[r2SCAN+rVV10] free-standing ZrO₂ slab (parent phase: monoclinic P21/c, orientation: (100), cation layers: 7), bare surfaces (remark: this method missed its lab check): interlayer relaxation between cation layers 1 and 2 relative to the bulk (numbered from the surface with the higher vacuum level) = -2.1 %, interlayer relaxation between cation layers 2 and 3 relative to the bulk (numbered from the surface with the higher vacuum level) = 0.3 %, interlayer relaxation between cation layers 3 and 4 relative to the bulk (numbered from the surface with the higher vacuum level) = -0.2 %, interlayer relaxation between cation layers 4 and 5 relative to the bulk (numbered from the surface with the higher vacuum level) = 0.0 %, interlayer relaxation between cation layers 5 and 6 relative to the bulk (numbered from the surface with the higher vacuum level) = -1.4 %, interlayer relaxation between cation layers 6 and 7 relative to the bulk (numbered from the surface with the higher vacuum level) = -1.7 %
[r2SCAN+rVV10] free-standing HfO₂ slab (parent phase: monoclinic P21/c, orientation: (110), cation layers: 8), after adsorption of 4 H₂O per 38 Å² on each of the two surfaces (remark: not checked against measurements): (d_1,2 − d_bulk)/d_bulk for cation planes numbered from the surface (mean over both sides of the slab) = 2.2 %, (d_2,3 − d_bulk)/d_bulk for cation planes numbered from the surface (mean over both sides of the slab) = -1.4 %, (d_3,4 − d_bulk)/d_bulk for cation planes numbered from the surface (mean over both sides of the slab) = 1.5 %, (d_4,5 − d_bulk)/d_bulk for cation planes numbered from the surface (mean over both sides of the slab) = -0.7 %
[r2SCAN+rVV10] slab model of the orthorhombic Pca21 Hf₀.₅Zr₀.₅O₂ (001) surface (free-standing, 6 cation layers), c-axis polarization, alternating hafnium and zirconium planes, uptake of 3 H₂O per face, negative face gaining 1 H⁺ from the positive face, both per 26 Å² cell (remark: not checked against measurements): cation interlayer relaxation Δd_1,2 vs. bulk (counted from the P+ surface) = -0.3 %, cation interlayer relaxation Δd_2,3 vs. bulk (counted from the P+ surface) = -0.5 %, cation interlayer relaxation Δd_3,4 vs. bulk (counted from the P+ surface) = -0.2 %, cation interlayer relaxation Δd_4,5 vs. bulk (counted from the P+ surface) = 0.1 %, cation interlayer relaxation Δd_5,6 vs. bulk (counted from the P+ surface) = -0.8 %